| Formula | Space group | Case | Theory | Remark | Result |
|---|---|---|---|---|---|
| In$_{3}$NP$_{2}$ | #8 | arsenic on the nitrogen site (site 2 of 2), substitution level 1/6 | DFT-r2SCAN | - | lattice constant a 17.28 Å; lattice constant b 4.002 Å; lattice constant c 8.058 Å; mean distance from the doped site to its 4 nearest neighbours 2.609 Å; change in volume per atom 3.414 % |
| intermetallic TiTaNiAl$_{5}$ | #123 | - | DFT-PBEsol | - | density of states within about 0.4 eV of the Fermi level 0.747 states/eV per atom; spin polarisation near the Fermi level 2.60 %; largest spin moment on one atom 0.396 μB |
| delafossite InCuO$_{2}$ | #166 | - | optPBE-vdW | - | elastic constant C44 17.57 GPa; Poisson's ratio (Hill average) 0.363; longitudinal speed of sound in a polycrystal 5.228 km/s; transverse speed of sound in a polycrystal 2.421 km/s; elastic Debye temperature 334.1 K |
| BaSiTe$_{3}$ | #2 | - | DFT-PBEsol | - | calculated smallest direct gap 0.909 eV |
| calcium copper oxide (CaCu$_{2}$O$_{3}$) | #59 | scandium on the copper site, x_Sc = 6.25% | DFT-PBEsol | - | density of states within about 0.4 eV of the Fermi level 0.311 states/eV per atom |
| zirconium tin oxide (ZrSn$_{3}$O$_{8}$) | #121 | - | mBEEF | doubtful: the cell and its end members may not have kept one structure | energy of mixing from ZrO2 and SnO2 in the P42/nmc structure -3.820 meV/atom |
| gold aluminum sulfide (AuAlS$_{2}$) | #166 | - | DFT-PBEsol | - | lowest optical phonon at the zone centre (negative if imaginary) 88.24 cm⁻¹ |
| yttrium bismuth telluride (Y$_{4}$BiTe$_{3}$) | #139 | (100) facet, 6.1 Å slab | DFT-HSE06 | doubtful: it includes the strain energy of another functional's geometry | surface energy 0.33 J/m2 |
| K2TlCl3 | Immm | (001) surface, 6.7 Å film | HISS | - | calculated band gap 4.79 eV |
| rubidium lithium zinc oxide (RbLiZnO$_{2}$) | #12 | (100) facet, 14.3 Å slab | DFT-HSE06 | - | ionization energy 3.70 eV |
| GaIn$_{5}$Te$_{4}$Se$_{2}$ | #156 | silicon on the indium site (site 4 of 5), substitution level 1/15 | rev-vdW-DF2 | doubtful: it includes the strain energy of another functional's geometry | substitution energy 1.07 eV |
| intermetallic WRh$_{2}$Cu(100) | #139 | 7.7 Å slab | WC | - | work function 4.76 eV |
| K2NiF4-type Ca$_{2}$SiO$_{4}$ | - | ruthenium on the silicon site, substitution level 1/5 | r2SCAN+rVV10 | - | net spin moment of the cell 2 μB; largest spin moment on one atom 1.172 μB |
| B$_{5}$N$_{4}$P | #44 | oxygen on the nitrogen site (site 2 of 2), substitution level 1/20 | MACE-MPA-0 (machine-learned potential) | - | substitution energy -1.10 eV |
| InGaAlSb3 | P3m1 | - | vdW-DF3-opt1 | - | calculated gap between filled and empty levels 0.000 eV |
| titanium niobium nitride (Ti$_{4}$Nb$_{3}$N$_{7}$) | #12 | neutral carbon interstitial, 42-atom supercell, referenced to the pure elements | MACE-MPA-0 (machine-learned potential) | - | formation energy 4.03 eV |